{"compound": "P-3m1 Cs2PtC2(10-10) on R-3c InF3(01-12)", "method": "r2SCAN+rVV10", "work of separation [J/m²]": 0.705, "shortest distance across [Å]": 2.89, "interface dipole [eV]": -4.13}
{"compound": "cubic SrO(100) grown on orthorhombic CsPbBr3(010)", "method": "r2SCAN+rVV10", "work of separation [J/m²]": 0.579, "shortest distance across [Å]": 2.24, "interface dipole [eV]": -1.69}
{"compound": "cubic AuZn(110) grown on cubic PdCu3(110)", "method": "r2SCAN+rVV10", "work of separation [J/m²]": 3.07, "shortest distance across [Å]": 2.49, "contact potential [eV]": 0.494}
{"compound": "hexagonal LaGa2(0001) grown on hexagonal CaP(10-10)", "method": "r2SCAN+rVV10", "remark": "this method failed a lab check: work of separation", "work of separation [J/m²]": 1.64}
{"compound": "F-43m ScPdSb(100) on P21/c TaON(11-1)", "method": "r2SCAN+rVV10", "work of separation [J/m²]": 1.35, "shortest distance across [Å]": 2.06, "interface dipole [eV]": -0.341}
{"compound": "orthorhombic CaMnO3(001) grown on cubic HfO2(110), coincidence cell 2", "method": "r2SCAN+rVV10", "work of separation [J/m²]": 1.84, "shortest distance across [Å]": 2.14, "interface dipole [eV]": -0.496}
{"compound": "fcc Au(111) grown on trigonal SrGeTeO6(0001)", "method": "r2SCAN+rVV10", "remark": "this method failed a lab check: work of separation", "work of separation [J/m²]": 0.429}
{"compound": "P4/nmm PrSF(001) on Fd-3m Si(110), fit 4", "method": "r2SCAN+rVV10", "work of separation [J/m²]": 1.01, "shortest distance across [Å]": 2.28, "interface dipole [eV]": -0.268}
{"compound": "bcc Li(100) grown on tetragonal WB(001)", "method": "r2SCAN+rVV10", "work of separation [J/m²]": 2.23, "shortest distance across [Å]": 2.22, "contact potential [eV]": -1.59}
{"compound": "orthorhombic GeAsSe(001) grown on hexagonal ZnO(10-10)", "method": "r2SCAN+rVV10", "work of separation [J/m²]": 0.459, "shortest distance across [Å]": 2.70, "interface dipole [eV]": -0.612}
{"compound": "chalcopyrite CuAlTe2(110) grown on tetragonal TlInTe2(211)", "method": "r2SCAN+rVV10", "work of separation [J/m²]": 0.317, "shortest distance across [Å]": 2.63, "interface dipole [eV]": 0.0535}
{"compound": "cubic Nb3Ge(111) grown on cubic Xe(111)", "method": "r2SCAN+rVV10", "remark": "this method failed a lab check: work of separation", "work of separation [J/m²]": 0.358}
{"compound": "double perovskite Ca3WO6(001) grown on tetragonal SrS2(112)", "method": "r2SCAN+rVV10", "work of separation [J/m²]": 0.920, "shortest distance across [Å]": 2.40, "interface dipole [eV]": -0.0611}
{"compound": "anti-ThCr2Si2-type Gd2BiO2(101) grown on orthorhombic MoP2(111), coincidence cell 3", "method": "r2SCAN+rVV10", "work of separation [J/m²]": 1.19, "shortest distance across [Å]": 1.68, "contact potential [eV]": -2.60}
{"compound": "fcc Ag(100) grown on trigonal Rb2PtC2(10-10)", "method": "r2SCAN+rVV10", "remark": "this method failed a lab check: work of separation", "work of separation [J/m²]": 0.385}
{"compound": "P4/nmm PrSF(001) on P42/m PdS(001)", "method": "r2SCAN+rVV10", "work of separation [J/m²]": 0.883, "shortest distance across [Å]": 2.29, "interface dipole [eV]": 0.250}